Calculated properties

Within DFT (PBE), InGaTe2 (#23) (remark: doubtful: the cell and its end members may not have kept one structure) is found to have an energy of mixing from InTe and GaTe in the I4/mcm structure of 7.114 meV/atom.